Computed values

Task: estimate the LDA result for Cu3SbS4 (P-43m, cubic) (uniaxially strained by +1.2% along [111]).
Answer: mean density of states in a window of roughly ±0.2 eV centred on EF 0.281 states/eV per atom

Q: What does OFR2 give for ZrNbWPd (Immm, orthorhombic)?
A: The mean density of states in a window of roughly ±0.2 eV centred on EF is 0.798 states/eV per atom.

Q: What does PBEsol give for Ba2LiAuAs2 (P-6m2, hexagonal)?
A: The volume per atom is 26.3 Å^3/atom.

Task: estimate the MACE-MPA-0+D3(BJ) (machine-learned potential) result for In3Ga4P6As (R3m, rhombohedral) (-1.5% (0001) biaxial strain).
Answer: volume per atom 22.6 Å^3/atom

Q: What does optB88-vdW give for GaAl3N2As2 (P3m1)?
A: The volume per atom is 17.1 Å^3/atom.

Q: What does r2SCAN give for SrNiF6 (R-3m, rhombohedral) (-3% (11-20) biaxial strain) (remark: without LO-TO splitting)?
A: The highest-frequency Γ mode without LO–TO splitting is 657 cm-1.

Q: What does r2SCAN give for Mg3MoP4 (Pmn21, orthorhombic) (uniaxially strained by +1% along [100])?
A: The calculated bandgap energy is 0.87 eV.

Q: What does r2SCAN give for germylrubidium (RbGeH3) (R3m, rhombohedral)?
A: The calculated direct band gap is 2.356 eV.

Task: estimate the HSE03 result for CaNi2AgZn2 (P-3m1, trigonal) (remark: without LO-TO splitting).
Answer: highest-frequency Γ mode without LO–TO splitting 212 cm-1

Q: What does r2SCAN give for Ga4PAs2Sb (P-4m2)?
A: The compression modulus is 70 GPa.

Q: What does HSE06 give for ZrTiNi4Si4 (Cmmm, orthorhombic)?
A: The mean density of states in a window of roughly ±0.4 eV centred on EF is 0.444 states/eV per atom, the Voigt–Reuss–Hill shear modulus is 79.06 GPa, the VRH Young's modulus is 207.4 GPa, the highest phonon frequency at q = 0 for the cell used in the calculation is 520.7 cm-1, the alloy formation enthalpy from the I4/mmm parent compounds ZrNi2Si2 and TiNi2Si2 is 11.74 meV atom⁻¹ and the νH is 0.311.

Task: estimate the HSE06 result for Ta2TiC3 (P4/nmm).
Answer: calculated bandgap energy 0.00 eV

Q: What does r2SCAN give for Ag2Ni3In (R-3m, rhombohedral)?
A: The c-axis electron-phonon resistivity at 300 K is 25.11 uOhm cm, the electron-phonon coupling constant λ is 0.326 and the electron mean free path λ (300 K) is 5.222 nm.

Q: What does LDA give for Ti3S2Se2Te2 (P3m1, trigonal)?
A: The E_form is -1.12 eV atom⁻¹.

Q: What does rVV10 give for ZrTa3Si4Te4 (I4mm) (-1.2% biaxial strain in the (001) plane)?
A: The lowest zone-center optical phonon frequency (negative if imaginary) is 68.09 cm-1.

Q: What does r2SCAN give for Ti5Co (P4/mmm, tetragonal)?
A: The volume per atom is 15.9 Å^3/atom.

Q: What does SevenNet-0 (machine-learned potential) give for Cd5MgS4Se2 (Pmm2, orthorhombic)?
A: The E_form is -0.75 eV atom⁻¹.

Task: estimate the PET-OMat-S (machine-learned potential) result for LaCuNiGe2 (I-4m2).
Answer: compression modulus 98 GPa

Task: estimate the r2SCAN result for Tl2SrPb2Se4 (C2/m, monoclinic).
Answer: lowest zone-center optical phonon frequency (negative if imaginary) 13.90 cm-1

Q: What does rVV10 give for Cu2MoBr6 (R-3)?
A: The mean density of states in a window of roughly ±0.2 eV centred on EF is 0.749 states/eV per atom, the spin polarization P close to the Fermi level is 94.90 % and the largest local spin magnetic moment μ_spin is 2.075 μB.

Task: estimate the rev-vdW-DF2 result for LaLi2InO4 (P-3m1, trigonal).
Answer: calculated direct band gap 1.929 eV

Q: What does LDA give for MgCdRh2Ge (Cm, monoclinic)?
A: The calculated bandgap energy is 0.00 eV.

Task: estimate the r2SCAN+D3(BJ) result for Ca2TaNbO7 (Cm, monoclinic).
Answer: electron effective mass 3.02 mₑ

Task: estimate the BEEF-vdW result for ZnGa2GeO6 (P-3m1, trigonal).
Answer: lowest zone-center optical phonon frequency (negative if imaginary) 46.66 cm-1

Q: What does r2SCAN+D3(BJ) give for Zr3TaSi4Te4 (I4mm, tetragonal) (remark: doubtful)?
A: The alloy formation enthalpy from the P4/nmm parent compounds TaSiTe and ZrSiTe is 8.803 meV atom⁻¹.

Q: What does PET-MAD-S 1.6 (machine-learned potential) give for AlGeO3 (P-31m, trigonal) (under 2.5 GPa)?
A: The volume per atom is 11.5 Å^3/atom.

Task: estimate the LDA result for Pb3SnSe4 (R-3m, rhombohedral) (-3% (0001) biaxial strain).
Answer: volume per atom 25.9 Å^3/atom

Task: estimate the HSE06 result for IrSnSe (P21/c).
Answer: E_form -0.53 eV atom⁻¹

Task: estimate the rSCAN result for RbKPdBr4 (Pmmm, orthorhombic) (remark: doubtful).
Answer: harmonic average of the effective mass of holes over crystal directions 3.271 mₑ

Task: estimate the r2SCAN result for SrLaAuSTe2 (Cmcm, orthorhombic) (+1.6% (001) biaxial strain).
Answer: strain energy 4.005 meV atom⁻¹ and average of the two in-plane principal stresses (tension taken as positive) 1.324 GPa

Task: estimate the PBEsol result for CsNaCdO2 (C2/m, monoclinic).
Answer: compression modulus 41 GPa

Q: What does PBEsol give for HfZr3Zn2 (P4mm, tetragonal)?
A: The compression modulus is 109 GPa.